We ran r2SCAN+rVV10//rev-vdW-DF2 on OOH adsorbed on Ru(0001) (remark: the same calculation in rev-vdW-DF2 missed its lab check; a bond is so stretched that an adsorbate may be little more than its pieces; some starts fell apart, so it may be short-lived) and found that its formation energy with H2O(g) and H2(g) as reference states is 2.83 eV.
When fluorine incorporated in place of oxygen in a low-density amorphous InGaZnO4 network (mass density 5.24 g/cm³) (mean across sites, EF at CBM, reservoirs ½F2 and ½O2) is calculated with HSE06 (relaxed in HSE06) (remark: a learned potential made the glass; not checked against measurements; some of its traps are shallow in r2SCAN, and may ionise in a larger cell), the formation energy in charge state -1 is 0.21 eV.